Calculated properties

Crystal, Space group, Method, Result
Li2Ba6AgRe3N12, P21/m, DFT (r2SCAN), formation energy with respect to competing phases 5 meV atom⁻¹
Mg5Al6O14, P-1, DFT (r2SCAN), formation energy with respect to competing phases 68 meV atom⁻¹; energy of cohesion 5.94 eV atom⁻¹
PdSeS, Cc, r²SCAN+rVV10, formation energy with respect to competing phases 21 meV atom⁻¹
LaSeS, P21/c, DFT (r2SCAN), formation energy with respect to competing phases -13 meV atom⁻¹